Simulation summary

1. ScFe₄P₂ in #136, (0 0 1)-oriented surface, 8.8 Å slab: r²SCAN magnetic moment per atom 1.24 μ_B/atom
2. Ni₄Co₂AuIn₃ in #6: BLYP magnetic moment per atom 0.42 μ_B/atom
3. Nd2BiSb3O8I2 in I4mm: HSE06 magnetic moment per atom 0.38 μ_B/atom
4. NiGeO₃ in #148, (0001)-oriented surface, 4.5 Å slab: LDA+U+SOC magnetic moment per atom 0.40 μ_B/atom